First-principles data

Q: What does HSE06 on r2SCAN geometries give for an In atom (bonded to 6 O; 3.90 Å from the defect) at an O vacancy (charge +2; the missing O was bonded to 2 Ga and 3 Zn; nearest metals Zn at 2.1 Å, Ga at 2.2 Å, Zn at 2.4 Å, Zn at 2.4 Å and Ga at 2.8 Å) in low-density a-InGaZnO<sub>4</sub> model with ρ = 5.53 g·cm⁻³ (remark: such values missed their lab check, which had only other elements; a learned potential made the glass; includes a lasting rearrangement of the glass)?
A: The ¹¹⁵In C_Q is -170 MHz.